Simulation summary

Task: estimate the DFT-r2SCAN result for an isolated S solute atom in TiTaC₂ (R3̄m).
Answer: heat of solution of S on C's site -0.07 eV, heat of solution of S on C's site at saturation 2.20 eV and change of volume by one atom of S on C's site 9.6 Å³

Q: What does DFT-r2SCAN give for an isolated S solute atom in Nb₅C₂ (C2/c)?
A: The heat of solution of S on C's site is -1.89 eV, the heat of solution of S on C's site at saturation is 0.59 eV and the change of volume by one atom of S on C's site is 9.5 Å³.